At the HSE06 level, orthorhombic IrWO5 [Amm2, orthorhombic] shows an average DOS within approximately ±0.4 eV of the Fermi level of 0.196 states/eV per atom.